Formula & Space group & Case & Theory & Result \\
\hline
HfPd$_9$Ga$_2$ & P4/mmm & at the lattice parameters of HfPd$_9$Sn$_2$ & SCAN & density of states N(E) averaged over approximately E$_F$ ± 0.4 eV 0.632 states/eV per atom \\
NaInGeS$_4$ & I-4 & - & DFT-HSE06 & mean atomic volume 27.0 Å3/atom \\